Computed values

formula & space group & case & method & direction-averaged hole mass mh (harmonic mean) [mₑ] & strain energy [meV/atom] & shearing stress [GPa] \\
\hline
Cd1 Ge2 I6 & P-3m1 & +0.75% shear strain between [11-20] and [1-100] & rev-vdW-DF2 & 1.164 & 0.098 & 0.102 \\